First-principles data

Ti2V2N3 (C2/m, No. 12) was studied in r2SCAN, where its heat of formation equals -1.51 eV/atom.